First-principles data

* V3Mo2 in Fmmm, #69: vdW-DF-cx theoretical electronic band gap 0.00 eV